Calculated properties

Calculations on the (10-12) face of Ti₆Ge₂C in P-3m1, No. 164 with r²SCAN yield a surface energy of 2.01 J/m^2. With r2SCAN+rVV10, we obtain for the (102) face of AlZn₂CuSe₄ in I-42m, No. 121 a surface energy of 0.62 J/m^2. With r²SCAN, we obtain for the (111) face of zinc-blende Ge₀.₅Si₀.₅ (remark: may be polar) a surface energy of 1.59 J/m^2. Calculations on the (110) face of L21 AlCu₂Sc with r²SCAN yield a surface energy of 1.60 J/m^2. With PBEsol, we obtain for the (001) face of ordered Hf₀.₅Zr₀.₅N in P4/mmm, No. 123 a surface energy of 1.66 J/m^2. Calculations on the (110) face of Fe₄PrB₄ in P4₂/n, No. 86 with r²SCAN yield a surface energy of 2.07 J/m^2. With r²SCAN, we obtain for the (001) surface of Ba2Nb5O9 in P4/mmm a surface energy of 1.11 J/m^2. With r²SCAN, we obtain for the (210) face of L21 FeCo₂Si a surface energy of 2.68 J/m^2. Calculations on the (010) face of ordered Hf₀.₇₅Zr₀.₂₅O₂ in P2, No. 3 with r²SCAN yield a surface energy of 1.45 J/m^2. Calculations on the (011) face of Sn₂Mg₅Ba in Immm, No. 71 with r²SCAN yield a surface energy of 0.70 J/m^2. With r²SCAN, we obtain for the (100) face of D03 GaFe₃ in Fm-3m, No. 225 a surface energy of 2.07 J/m^2. With r²SCAN, we obtain for the (11-2) surface of La2Ti2SiO9 in C2/m a surface energy of 1.07 J/m^2.